Computed values

Calculations on the reaction [Ca(NH₂OH)(H₂O)₇]²⁺ ⇌ [Ca(NH₂OH)(OH)(H₂O)₆]⁺ + H⁺ in aqueous solution (ligand, in any protonation state: hydroxylamine) with ωB97M-V/SMD//B3LYP-D4 with 12 explicit outer waters (remark: this method missed its lab check; the method's mean absolute error on like measurements is 1.6 log units) yield a pKa at 25 °C of 10.8 and a standard Gibbs energy of reaction at 25 °C of 61.7 kJ/mol.
Calculations on gaseous Pt(CH3)(NH2)(cod) (cod: 1,5-cyclooctadiene) with ωB97X-D3(BJ) yield a dipole moment of 3.53 D.
With r2SCAN+rVV10, we obtain for wurtzite AlN co-doped with Zn (16.7% of cation sites) and Hf (16.7% of cation sites) ((0001) film at +2% biaxial strain, one quasi-random Al32Zn8Hf8N48 cell, lowest unconstrained path found for polarization reversal in 48 formula units) a volume per cation site (at the transition state) of 23.12 Å³, a c/a ratio (at the transition state) of 1.516 and a calculated band gap (at the transition state) of 2.36 eV.
Calculations on a C interstitial neighboring P at the C position (Cᵢ–P_C) in 4H-SiC (space group P6₃mc) (on the quasi-cubic site of C, net spin 0 μB at charge +3 and 1 μB at charge +2, in a metastable form at charge +3) with r2SCAN (remark: it has rearranged away from the named sites; the pair isn't bound at some charges; one charge would lose its carrier to a band; such energies were too low in their lab check) yield a vertical emission energy if radiative (electron capture at charge +3) of 1.92 eV and a vertical photoionization energy (hole release from charge +3) of 0.69 eV.